| compound | space group | system | experimental value | method | remark | result |
|---|---|---|---|---|---|---|
| Ni-Cu-Al compound Ni2CuAl5 | Pm | - | - | DFT (PBEsol) | - | computed band gap E_g 0.0 eV |
| disodium trisulfide (Na2S3) | Fdd2 | - | Na2S3 (phase not stated): formation enthalpy -103.4 kcal/mol (298 K) | PET-OMat-S (machine-learned potential) | - | ΔE_f -0.7 eV/atom |
| Ca2RuGaN (calcium ruthenium gallium nitride) | P4/mmm | - | - | PET-OMat-S (machine-learned potential) | without LO-TO splitting | highest optical phonon frequency at Γ 668 cm^-1 |
| Ba-Ca-Cd-Ag compound BaCaCd2Ag2 | P-3m1 | - | - | WC | - | density of states within about 0.2 eV of the Fermi energy 0.621 states/eV per atom |
| GeHf3Sn2 | P3m1 | - | - | DFT (PBEsol) | - | cell volume per atom 24 Å3/atom |
| Hf-V-Ru compound Hf4VRu | P4/mmm | - | - | DFT (PBEsol) | not the ground state | density of states within about 0.2 eV of the Fermi energy 1.290 states/eV per atom; spin polarisation in the vicinity of the Fermi level 4.89 %; isotropic shear modulus μ (Hill approximation) 45.74 GPa; aggregate Young's modulus Y (VRH) 122.7 GPa; single-crystal elastic constant C11 215.5 GPa; single-crystal elastic constant C12 92.24 GPa |
| Ir2CoNi | C2/m | +1.5% uniaxial strain along [100], other dimensions held | - | r2SCAN meta-GGA | - | average nearest-neighbour interatomic distance 2.610 Å; smallest first-neighbour distance of iridium 2.610 Å; longest Ir bond length in the first coordination shell 2.667 Å |
| Cs3PS4 | I-43m | - | - | r2SCAN meta-GGA | - | electron effective mass 0.53 m_0 |